Calculated properties

chromium difluoride (#14), O substitutional on F ($\mathrm{O_{F}}$), 12.5% O-doped, under -1.2% (100) epitaxial strain by GGA-PBEsol -> total magnetization of the cell 15 μB, highest spin magnetic moment among all atomic sites 3.002 μB
InAl2P3 (Imm2), neutral P vacancy (next to 3 Al and 1 In), 30-atom cell by GGA-PBEsol (remark: doubtful: the moment doesn't fit the electron count, so bands are partly filled on this k-mesh) -> total magnetization of the cell 0.770 μB, highest spin magnetic moment among all atomic sites 0.049 μB
hercynite (iron(II) aluminate), Bi substitutional on Fe ($\mathrm{Bi_{Fe}}$), 1-in-4 replacement by vdW-DF-C09 -> total magnetization of the cell 3.466 μB, highest spin magnetic moment among all atomic sites 3.286 μB
α-trisilicon tetranitride, S substitutional on N ($\mathrm{S_{N}}$) (site 4 of 4), 1-in-16 replacement by revPBE (remark: doubtful: the moment doesn't fit the electron count, so bands are partly filled on this k-mesh) -> total magnetization of the cell 0.889 μB, highest spin magnetic moment among all atomic sites 0.199 μB
InGaMgO4 (R3m), N substituting for O (next to 3 In and 1 Mg), 6.25% N by GGA-PBEsol -> total magnetization of the cell 1 μB, highest spin magnetic moment among all atomic sites 0.496 μB
Sr$_{3}$SeTe$_{2}$ (#187), neutral Se monovacancy ($\mathrm{V_{Se}}$), calculated in a cell of 24 atoms by r²SCAN -> total magnetization of the cell 0.000 μB, highest spin magnetic moment among all atomic sites 0.000 μB
In$_{2}$Al$_{4}$NAs$_{5}$ (#156), neutral As monovacancy ($\mathrm{V_{As}}$) (site 2 of 5), calculated in a cell of 36 atoms by GGA-PBEsol (remark: doubtful) -> total magnetization of the cell 0.122 μB, highest spin magnetic moment among all atomic sites 0.010 μB
Mo2STe3 (P3m1), neutral H interstitial, 24-atom cell by DFT-LDA (remark: doubtful) -> total magnetization of the cell 0.000 μB, highest spin magnetic moment among all atomic sites 0.000 μB
ordered Hf$_{0.5}$Zr$_{0.5}$O$_{2}$ (#12), neutral Hf monovacancy ($\mathrm{V_{Hf}}$), calculated in a cell of 36 atoms by DFT-LDA -> total magnetization of the cell 4 μB, highest spin magnetic moment among all atomic sites 0.462 μB
Si$_{4}$N$_{4}$SeO (#8), neutral N monovacancy ($\mathrm{V_{N}}$) (site 2 of 2), calculated in a cell of 30 atoms by PBE+D3(BJ) -> total magnetization of the cell 1 μB, highest spin magnetic moment among all atomic sites 0.379 μB
SbI3 (P-31m), neutral I vacancy, 24-atom cell by revPBE+D3(BJ) -> total magnetization of the cell 0.998 μB, highest spin magnetic moment among all atomic sites 0.333 μB
KZnP (P63/mmc), In substituting for Zn, under -1% of biaxial strain in the (0001) plane, 1 in 8 by PBE+U (remark: doubtful: the moment doesn't fit the electron count, so bands are partly filled on this k-mesh) -> total magnetization of the cell 0.693 μB, highest spin magnetic moment among all atomic sites 0.103 μB
Cd5HgS5Se (P31m), neutral Cd vacancy (next to 4 S), 36-atom cell by GGA-PBEsol (remark: doubtful) -> total magnetization of the cell 0.495 μB, highest spin magnetic moment among all atomic sites 0.048 μB
In$_{2}$AlSbAs$_{2}$ (#156), neutral Sb monovacancy ($\mathrm{V_{Sb}}$), calculated in a cell of 24 atoms by DFT-LDA (remark: doubtful: the moment doesn't fit the electron count, so bands are partly filled on this k-mesh) -> total magnetization of the cell 0.663 μB, highest spin magnetic moment among all atomic sites 0.114 μB
Bi2O2S (I4/mmm), N substituting for O, 1 in 10 by LAK -> total magnetization of the cell 1 μB, highest spin magnetic moment among all atomic sites 0.149 μB
double perovskite Ba$_{2}$LiOsO$_{6}$, Sr substitutional on Ba ($\mathrm{Sr_{Ba}}$), with 25% strontium by HSE -> total magnetization of the cell 1.998 μB, highest spin magnetic moment among all atomic sites 0.657 μB